DFT results

Pt3Cu7 (P-1), neutral Cu vacancy (site 4 of 4), 30-atom cell, Pt-rich by DFT (PBEsol) → formation energy 1.34 eV
Tl2Fe3S4 (No. 12), neutral iron on the thallium site, 36-atom cell, from the pure elements by r²SCAN+rVV10 (remark: doubtful: it includes the strain energy of another functional's geometry) → formation energy -4.04 eV
CaY3Ag4 (No. 123), neutral interstitial carbon, 32-atom cell, from the pure elements by DFT (r2SCAN) → formation energy 0.59 eV
Mg3Ag2Ga4Al2 (No. 164), neutral gallium monovacancy (10-fold site), 44-atom cell, from the pure elements by BEEF-vdW (remark: doubtful: it includes the strain energy of another functional's geometry) → formation energy -0.23 eV
SrNbO3 (I4/mcm), neutral O interstitial, 30-atom cell, from the pure elements by DFT (r2SCAN) → formation energy -2.74 eV
CaBi2RuO6 (No. 146), neutral calcium on the bismuth site (site 2 of 2), 30-atom cell, from the pure elements by SevenNet-l3i5 (machine-learned potential) → formation energy -3.88 eV
TaMoS3Se (No. 160), neutral selenium on the sulfur site (site 2 of 3), 24-atom cell, from the pure elements by vdW-DF3-opt1 (remark: doubtful: it includes the strain energy of another functional's geometry) → formation energy 0.61 eV
Ti2PtAl3 (No. 65), neutral aluminum monovacancy (next to 4 Al, 4 Pt and 4 Ti), 36-atom cell, from the pure elements by MACE-MPA-0 (machine-learned potential) → formation energy 1.93 eV
PtSiSb (No. 61), neutral antimony on the platinum site, 24-atom cell, from the pure elements by PET-MAD-S 1.6 (machine-learned potential) → formation energy 3.82 eV
In2Al5As6Sb (No. 8), neutral aluminum monovacancy (site 2 of 5), 42-atom cell, from the pure elements by DFT (r2SCAN) (remark: doubtful) → formation energy 4.28 eV
VMoC (No. 156), neutral vanadium monovacancy, 27-atom cell, from the pure elements by vdW-DF-cx (remark: doubtful: it includes the strain energy of another functional's geometry) → formation energy 4.42 eV
AuSn3Sb2 (I4/mmm), neutral Au vacancy, 30-atom cell, from the pure elements by hybrid DFT (HSE06) (remark: doubtful: it includes the strain energy of another functional's geometry) → formation energy 0.85 eV